First-principles data

compound	symmetry	case	theory	remark	result
Ni2GeSi	#11	+2% (001) biaxial strain	PBEsol	-	unit-cell parameter a 5.343 Å; unit-cell parameter b 3.440 Å; unit-cell edge length c 11.03 Å; crystallographic density Dx 7.146 g cm⁻³; average distance from each atom to its closest neighbor 2.306 Å; d_min(Ni–first shell) 2.276 Å
Li2TaNbO6	#5	uniaxially strained by +2% along [010]	PBEsol	-	mean atomic volume 12 Å³/atom
Ca2Sc2CAs2	#187	uniaxially strained by +1.2% along [0001]	PBE	-	mean atomic volume 24 Å³/atom
LaFe3Si2	#191	without spin polarization	LDA	doubtful: it includes the strain energy of another functional's geometry	energy difference E − E(FM start) 28.30 meV per Fe atom
tetragonal BTO	#99	uniaxially strained by -0.8% along [001]	r²SCAN	doubtful	hole eff. mass (directional harmonic avg.) 1.264 m_e
Sc4AlN5	#12	+3% (010) biaxial strain	PBE	doubtful	strain energy 26.53 meV per atom
HfZrN2	#187	+2.4% (0001) biaxial strain	LAK	-	computed bandgap 0.0 eV
SmVB4	#55	-	PBE	-	ΔEf -0.6 eV atom⁻¹